Simulation summary

At the DFT (LDA) level, a neutral Bi-on-Ca antisite (site 2 of 2) in Ca8BiSb5 [I-4] (28-atom cell, from the pure elements) (remark: doubtful: it includes the strain energy of another functional's geometry) shows an energy of formation of 1.80 eV. According to DFT (PBEsol), a neutral Mg vacancy (13-fold site) in Mg6YAg4 [P-6m2] (33-atom cell, from the pure elements) (remark: doubtful) has an energy of formation of 1.37 eV. At the DFT (r2SCAN) level, a neutral boron vacancy (VB) in Fe₂YBSi [No. 107] (25-atom host supercell, chemical potentials taken from the elemental phases) shows an energy of formation of 2.06 eV. According to r²SCAN+rVV10, a neutral Cr vacancy in Mo2CrPtN [P4/mmm] (30-atom cell, from the pure elements) (remark: doubtful: it includes the strain energy of another functional's geometry) has an energy of formation of 1.37 eV. At the r²SCAN+rVV10 level, a neutral silicon vacancy (VSi) in AlAgSiTe₄ [No. 82] (35-atom host supercell, chemical potentials taken from the elemental phases) (remark: doubtful: it includes the strain energy of another functional's geometry) shows an energy of formation of 2.61 eV. According to optPBE-vdW, a neutral Fe-on-Mo antisite (8-fold site) in V4Mo3Fe [P4/mmm] (32-atom cell, from the pure elements) (remark: doubtful: it includes the strain energy of another functional's geometry) has an energy of formation of -0.25 eV. According to hybrid DFT (HSE06), a neutral copper interstitial defect (Cuᵢ) in ZnBeS₂ [No. 33] (32-atom host supercell, chemical potentials taken from the elemental phases) (remark: doubtful: it includes the strain energy of another functional's geometry) has an energy of formation of 3.79 eV. According to MACE-MPA-0 (machine-learned potential), a neutral molybdenum vacancy (VMo) in MoSeTe [No. 186] (24-atom host supercell, chemical potentials taken from the elemental phases) (remark: doubtful: it includes the strain energy of another functional's geometry) has an energy of formation of 2.81 eV. At the MACE-MPA-0 (machine-learned potential) level, a neutral O interstitial in Cs2CaSe2 [C2/c] (30-atom cell, from the pure elements) shows an energy of formation of -1.66 eV. According to DFT (LDA), a neutral antimony-on-phosphorus antisite defect (SbP) (site 3 of 4) in In₈P₄As₃Sb [No. 156] (48-atom host supercell, chemical potentials taken from the elemental phases) (remark: doubtful: it includes the strain energy of another functional's geometry) has an energy of formation of 0.07 eV. At the vdW-DF-cx level, a neutral copper-on-yttrium antisite defect (CuY) in CuYSi [No. 187] (36-atom host supercell, chemical potentials taken from the elemental phases) (remark: doubtful: it includes the strain energy of another functional's geometry) shows an energy of formation of 4.14 eV. According to SevenNet-l3i5+D3(BJ) (machine-learned potential), a neutral Se vacancy (site 2 of 2) in Zn8S5Se3 [Pmm2] (32-atom cell, from the pure elements) has an energy of formation of 3.58 eV. At the DFT (LDA) level, a neutral gallium-on-antimony antisite defect (GaSb) in GaB₄P₄Sb [No. 82] (40-atom host supercell, chemical potentials taken from the elemental phases) (remark: doubtful: it includes the strain energy of another functional's geometry) shows an energy of formation of 1.72 eV. According to PET-OMat-S (machine-learned potential), a neutral indium vacancy (VIn) in InCu₄Ag [No. 216] (24-atom host supercell, chemical potentials taken from the elemental phases) has an energy of formation of 1.52 eV. According to DFT (r2SCAN), a neutral Hg-on-S antisite (site 3 of 3) in HgZn3S3Se [R3m] (32-atom cell, from the pure elements) has an energy of formation of 3.03 eV. According to r²SCAN+SOC, a neutral aluminum vacancy (VAl) (next to 8 Al and 4 Mo) in Al₄MoTi [No. 119] (48-atom host supercell, chemical potentials taken from the elemental phases) (remark: doubtful: it includes the strain energy of another functional's geometry) has an energy of formation of 1.50 eV. According to DFT (r2SCAN), the neutral calcium self-interstitial (Caᵢ) in CaBa₃ [No. 225] (supercell size: 32 atoms, chemical potential limit: Ba-rich) (remark: doubtful: it includes the strain energy of another functional's geometry) has an energy of formation of 1.57 eV. According to PET-OMat-S (machine-learned potential), a neutral bismuth vacancy (VBi) in BiNa₂Cs [No. 164] (32-atom host supercell, chemical potentials taken from the elemental phases) has an energy of formation of 1.92 eV. According to PET-OMat-S (machine-learned potential), a neutral Ga vacancy in In2GaP2As [Cm] (36-atom cell, from the pure elements) has an energy of formation of 3.58 eV. According to PET-OMat-S (machine-learned potential), a neutral hydrogen interstitial defect (Hᵢ) in Ga₃InP₂As₂ [No. 25] (32-atom host supercell, chemical potentials taken from the elemental phases) has an energy of formation of 1.03 eV. According to rev-vdW-DF2, a neutral carbon interstitial defect (Cᵢ) in PdRhLaSbAs [No. 129] (30-atom host supercell, chemical potentials taken from the elemental phases) (remark: doubtful: it includes the strain energy of another functional's geometry) has an energy of formation of 3.15 eV. At the vdW-DF2 level, a neutral Ti-on-In antisite in Ti3InO [Cmcm] (30-atom cell, from the pure elements) (remark: doubtful: it includes the strain energy of another functional's geometry) shows an energy of formation of -0.22 eV. According to SevenNet-l3i5 (machine-learned potential), a neutral oxygen vacancy (VO) (site 1 of 3) in La₆NO₅ [No. 12] (36-atom host supercell, chemical potentials taken from the elemental phases) has an energy of formation of 5.85 eV. At the DFT (r2SCAN) level, a neutral N interstitial in CaPtN [P42/mmc] (24-atom cell, from the pure elements) (remark: doubtful) shows an energy of formation of 2.05 eV. At the DFT (r2SCAN) level, a neutral Ge interstitial in SnGeSi4N8 [I-4] (28-atom cell, from the pure elements) shows an energy of formation of 7.45 eV. At the DFT (r2SCAN) level, a neutral Al vacancy in Ba2PdCuAl6 [R-3m] (40-atom cell, from the pure elements) shows an energy of formation of 1.10 eV. According to DFT (PBEsol), a neutral oxygen interstitial defect (Oᵢ) in Au₆SrBa₂ [No. 162] (27-atom host supercell, chemical potentials taken from the elemental phases) has an energy of formation of -2.08 eV. At the DFT (PBEsol) level, the neutral arsenic self-interstitial (Asᵢ) in Hg₂AsCl₂ [No. 12] (40-atom host supercell, chemical potentials taken from the elemental phases) shows an energy of formation of 1.29 eV. According to SevenNet-l3i5 (machine-learned potential), a neutral platinum vacancy (VPt) (12-fold site) in Pt₃CaP [No. 12] (30-atom host supercell, chemical potentials taken from the elemental phases) has an energy of formation of 1.37 eV. At the DFT (PBEsol) level, a neutral yttrium vacancy (VY) in Y₂CSe [No. 194] (32-atom host supercell, chemical potentials taken from the elemental phases) shows an energy of formation of 6.85 eV. At the DFT (PBEsol) level, a neutral nitrogen vacancy (VN) (4-fold site) in ZrGeSiN₄ [No. 24] (28-atom host supercell, chemical potentials taken from the elemental phases) shows an energy of formation of 2.79 eV. According to DFT (r2SCAN), a neutral Ba vacancy (12-fold site) in Ba3Ru2O7 [I4/mmm] (24-atom cell, from the pure elements) has an energy of formation of 6.76 eV.